{"compound": "N on Si's site near the interface of SiO2 on Si(001) (model 3)", "system": "0.8 Å into the a-SiO₂ from interface 1", "method": "HISS", "remark": "one site in one model; shallow levels aren't counted; includes a wider rearrangement of the stack; its rebonding leaves an atom further out short of a bond", "thermodynamically stable charge state with the Fermi level at the Si valence band maximum [e]": 1, "stable charge state at the Si CBM [e]": -1}
{"compound": "an N vacancy near the interface of Si3N4 on Si(111)", "system": "3.2 Å into the amorphous Si3N4 from interface 1, at a site bonded to 3 Si", "method": "r2SCAN", "remark": "one site in one model; shallow levels aren't counted", "thermodynamically stable charge state with the Fermi level at the Si valence band maximum [e]": 1, "stable charge state at the Si CBM [e]": -1}